Computed values

compound	symmetry	case	theory	remark	result
N in place of one Cu atom in the top plane of the Cu(111) surface	-	N relaxes off the site	r2SCAN+rVV10 on rescaled rev-vdW-DF2 geometries	the same calculation in rev-vdW-DF2 missed its lab check on pure metals	E$_{subst}$ for N replacing Cu, with μ(N) = E(NH$_3$, gas) − (3/2)E(H$_2$, gas) and μ(Cu) = E(solid Cu) per atom 2.95 eV; segregation energy relative to the equivalent site 4.1 Å below the surface (negative if this site is favored) -0.74 eV
charge-compensated Sc-doped tetragonal ZrO$_2$ (P42/nmc) with Sc on 6.25% of cation sites and vacancies on 1.56% of O sites	-	in-plane lattice fixed to the polar phase's (001) plane at -2% biaxial strain, most stable orientation of this phase, one Zr$_{30}$Sc$_2$O$_{63}$ special quasirandom structure	PBEsol	not checked against measurements	average ion-clamped dielectric constant ε$_∞$ 5.56
alpha-quartz SiO2	P3221	C on O's site next to interstitial F, charge -1, C1 symmetry	HSE06 at r2SCAN's lattice	-	d(F–C) at the defect 1.435 Å
aqueous-phase scission of the silicon–germanium bond in SiH(OH)$_2$-GeH$_3$ (a molecular model for SiGe) by HF	-	3 added explicit waters, c(etchant) = 1 mol/L, along the associative path	r2SCAN-D4/SMD//B3LYP-D4	this method missed its lab check	complexation free energy at 25 °C (reactant complex minus separated reactants) 12.7 kJ/mol; free energy of activation from the separated reactants to the first transition state at 25 °C (Si–F bond formation with 2 hydrogen transfers) 44.3 kJ/mol; Gibbs energy change from the separated reactants to the first intermediate (adduct) at 25 °C 42.6 kJ/mol; ΔG(isolated reactants → transition state 2) for cleavage of the Si–Ge bond at 25 °C 47.9 kJ/mol; ΔG(separated reactants → Int2) at 25 °C, with the bond cleaved and a new substituent on the central atom 21.5 kJ/mol; ΔG of the product complex vs. separated reactants (25 °C) -101.3 kJ/mol
the transition state of the gas-phase ligand exchange WCl5 + Si2H6 → WHCl4 + SiH3SiH2Cl	-	doublet path	ωB97X-D3(BJ)	-	forming Si–Cl bond length 2.36 Å; Mayer's bond order for the nascent silicon-chlorine bond 0.61
bare Mo(110)	-	reaction Hf(NMe2)4 → Hf(NMe2)3* + NMe2* (Hf(NMe2)4 = tetrakis(dimethylamido)hafnium) at a full inhibitor layer of (dimethylamino)trimethylsilane (bound by SiMe3(NMe2) → SiC5H14N* + ½ H2; 2.0 per nm²), 1.54 nm² cell, gas at 10 Pa	transition-state theory on optB88-vdW//r2SCAN+rVV10	not checked against measurements; the inhibitors move aside, over an unknown barrier; the product can fall back, so it assumes a further step that takes 1 s; with estimated vibrations	log10 of the net turnover frequency in s⁻¹ at 150 °C, neglecting competing reactions -23.5; log10 of the net turnover frequency in s⁻¹ at 250 °C, neglecting competing reactions -22.7; log10 of the net turnover frequency in s⁻¹ at 350 °C, neglecting competing reactions -22.1
Cu_3 cluster on a 1T-SnS$_2$ monolayer	-	before reaction with the surface	rev-vdW-DF2	the same calculation in r2SCAN+rVV10 missed its lab check; a much lower form may have been missed; rests on an intact structure that is metastable against reacting with the surface	energy of the heaped or upright form less the flat-lying form -0.28 eV
the gas-phase reaction HfCp2Cl2 + HOSiH2OSiH2OH → Hf(OSiH2OSiH2OH)CpCl2 + CpH	-	second reactant: a molecular model of a pair of neighbouring silanols; surface modeled: silica	ωB97M-V//ωB97X-D3(BJ)	not checked against measurements; a proton relay through the neighboring OH wasn't searched, and can be far lower	ΔH‡(298 K) relative to separated reactants on the singlet surface 39.8 kJ/mol